DFT results

With transition-state theory on optB88-vdW//r2SCAN+rVV10, we obtain for the reaction SiMe2Cl2 → C2H5Cl2Si* + H* (by C-H scission; SiMe2Cl2 = dichlorodimethylsilane) on bare Cu(111) surface (surface cell area 0.88 nm², p = 10 Pa) (remark: r2SCAN+rVV10 missed its lab check on sticking probabilities; with estimated vibrations) a log10 of the rate constant from the adsorbed state in s⁻¹ at 250 °C of -2.2.
Calculations on the reaction Si-H* + MoCl5 → Si-MoCl4* + HCl on Si0.5Ge0.5(100)-(2×1), with one H on each dimer atom (1.22 nm² cell, gas at 10 Pa) with transition-state theory on HSE06-D3(BJ)//r2SCAN+rVV10 (remark: r2SCAN+rVV10 missed its lab check on sticking probabilities; one random arrangement of the alloy; with estimated vibrations) yield a log10 of the rate constant from the adsorbed state in s⁻¹ at 250 °C of 6.9.